Calculations on Ag2Cu3Cl4Br(11-20) surface (#160) (film thickness 3.9 Å) with PET-OMat-S (machine-learned potential) yield a surface energy of 0.04 J/m^2.